r2SCAN meta-GGA run on CoNi5 in P-6m2, (11-20) surface, 6.1 Å film finished: electron work function = 4.38 eV
r2SCAN meta-GGA run on monoclinic CaPd6Cu6 in C2/m, #12, neutral vacant palladium site (site 1 of 3), cell size N_atoms = 26 finished: average outward relaxation of the first-neighbor shell around the defect = -0.021 angstrom, maximum host-atom displacement = 0.220 angstrom
PBEsol+DMFT run on trigonal HfNb3Mo2N6 in P3m1, #156 finished: largest long-lived d-shell local moment in the paramagnetic state = 0.147 μB, largest instantaneous d-shell magnetic moment = 1.677 μB
HSE06 hybrid DFT run on monoclinic BePbZn6S8 in Cm, #8, neutral vacant sulfur site (site 2 of 8), cell size N_atoms = 32 finished: average outward relaxation of the first-neighbor shell around the defect = -0.201 angstrom, maximum host-atom displacement = 0.837 angstrom
DFT (PBEsol) run on Pd3Cu, (0001)-oriented film, t ≈ 9 Å, outermost Cu atoms replaced with Zn finished: mean NN distance = 2.668 angstrom, out-of-plane distance between the outermost atoms = 6.690 angstrom, substituent–host nearest-neighbor distance in the film = 2.679 angstrom
DFT (PBEsol) run on orthorhombic SrScCuTe3 in Cmcm, #63 finished: Hill shear modulus = 21.71 GPa, Young's modulus E in the Hill approximation = 56.21 GPa, ν_VRH = 0.294, longitudinal wave speed c_L in a polycrystal = 3.522 km/s, speed of sound (shear waves, polycrystal) = 1.900 km/s, elastic-constant Debye temperature T_D = 211.4 K
DFT (PBEsol) run on orthorhombic Co2Cu5 in Immm, #71 finished: electronic density of states near the Fermi level (within about 0.4 eV) = 0.924 states/eV per atom, near-E_F spin polarization = -62.19 %, largest on-site spin moment = 1.480 μB
r2SCAN meta-GGA run on orthorhombic ScCu2Si in Cmcm, #63 finished: volume per atom = 14.5 Å³/atom
PET-MAD-S 1.6 (machine-learned potential) run on hexagonal Cs2AgAuTe2 in P-6m2, #187 finished: lowest q = 0 optical phonon frequency ν_opt (minus sign if imaginary) = 29.44 1/cm
HSE12 run on CsCNSe in Pnma, (010) surface, 12.7 Å film finished: EA = 0.95 eV
AM05 run on monoclinic AuZn5(010) slab in P2_1/m, #11, 4.0 Å thin film finished: calculated electronic band gap = 0.00 eV
PET-OMat-S (machine-learned potential) run on NbVCo2 in P4/mmm finished: c44 = 85.38 GPa, ν_VRH = 0.329, longitudinal wave speed c_L in a polycrystal = 5.709 km/s, speed of sound (shear waves, polycrystal) = 2.885 km/s, elastic-constant Debye temperature T_D = 407.9 K